DFT results

r2SCAN meta-GGA run on tetragonal Sc5Ag4Zn(100) slab (P4/mmm), terminated by 5 Sc, with Ag4Zn beneath finished: work function Φ = 3.36 eV
r²SCAN+rVV10 run on monoclinic Zn2TeSe (Cm) finished: shortest Zn–Se distance = 2.44 Å, shortest Zn–Te distance = 2.60 Å
HSE06 hybrid DFT run on monoclinic C2H10CdCl4N2(100) slab (P2_1/c), H-terminated, with 2 H beneath, from the bulk band edges finished: ionisation energy = 6.88 eV
r²SCAN+rVV10 with HSE06 band edges run on tetragonal In3AlSb4 (I-42m), V_Sb, under the most favorable growth conditions for the defect (remark: further charges may be stable) finished: defect formation energy ΔHD,q (q = +3, EF = EV) = 2.43 eV, defect formation energy ΔHD,q (q = +2, EF = EV) = 2.40 eV, defect formation energy ΔHD,q (q = +1, EF = EV) = 1.93 eV, defect formation energy ΔHD,q (q = 0, EF = EV) = 2.39 eV, defect formation energy ΔHD,q (q = -1, EF = EV) = 2.82 eV, defect formation energy ΔHD,q (q = -2, EF = EV) = 3.70 eV
r2SCAN meta-GGA run on orthorhombic MnNi5(131) slab (Cmmm), MnNi5-terminated, with MnNi5 beneath finished: outward relaxation of surface Ni atoms relative to the slab center = -0.05 Å, outward relaxation of surface Mn atoms relative to the slab center = 0.10 Å
r2SCAN meta-GGA run on tetragonal Mg2NiRh5B2 (P4/mbm), single gallium impurity atom (remark: it replaces Ni; with a chemical potential of -0.33 eV for the replaced atom) finished: solution enthalpy referenced to the pure solute element = -2.63 eV
r2SCAN meta-GGA run on α-Ta2C, single selenium impurity atom (remark: it replaces C; with a chemical potential of -2.09 eV for the replaced atom) finished: solution enthalpy referenced to the pure solute element = 2.39 eV
r2SCAN meta-GGA run on Sc4TiN5 (I4/mmm), (101) surface, ending in N over Ti finished: work function Φ = 4.42 eV
r²SCAN with HSE06 band edges run on Ruddlesden-Popper Sr2HfO4 (I4/mmm), interstitial O, in the growth that favours it most (remark: further charges may be stable; The perfect crystal gains by a distortion that a defect or a carrier set off in another calculation, so it is probably unstable at 0 K, and these numbers are for the undistorted form) finished: formation energy for EF in the middle of the band gap = 0.46 eV
r2SCAN meta-GGA run on ABW-type LiZnPO4·H2O(010) slab, LiO2H-terminated, with Zn beneath, from the bulk band edges finished: conduction band minimum below the vacuum level = 2.55 eV
DD-RSH-CAM run on orthorhombic NaLaGa4S8 (Fddd), Zr_La, site 8a: 0.12 0.12 0.12 finished: charge-state transition level (+1/0) referenced to the VBM = 2.33 eV, donor ionization energy (+1/0) = 1.51 eV
r²SCAN+rVV10 with HSE06 band edges run on C17H16N2 (P-1), P on N's site, site 2i at 0.17 0.87 0.19, in equilibrium with the phases into which the crystal would decompose finished: formation energy for EF in the middle of the band gap = 1.11 eV
DD-RSH-CAM run on orthorhombic MgHg2S3 (Cmc2_1), V_S, Wyckoff 8b, (x, y, z) = (0.16, 0.33, 0.88) finished: charge-state transition level (+2/0) referenced to the VBM = 1.48 eV, charge-state transition level (+2/0) under the CBM = 0.72 eV
r2SCAN meta-GGA run on rhombohedral Ba4Rh3NbO12 (R-3m), single calcium impurity atom (remark: it replaces Nb) finished: ΔH_sol at saturation = 0.49 eV, ΔV on adding the solute = 12.3 Å³ per solute atom
r²SCAN with HSE06 band edges run on K3NaTh2O6 (C2/c), Th on Na's site, in the growth that favours it most finished: defect formation energy ΔHD,q (q = +3, EF = EV) = -7.39 eV, defect formation energy ΔHD,q (q = +2, EF = EV) = -3.19 eV, defect formation energy ΔHD,q (q = +1, EF = EV) = 1.44 eV, defect formation energy ΔHD,q (q = 0, EF = EV) = 6.19 eV, defect formation energy ΔHD,q (q = -1, EF = EV) = 11.41 eV, defect formation energy ΔHD,q (q = -2, EF = EV) = 16.98 eV
HSE06 hybrid DFT run on titanite (CaTiSiO5) (C2/c), (110) surface plane, O-terminated, with CaSiO beneath, from the bulk band edges finished: ionisation energy = 8.83 eV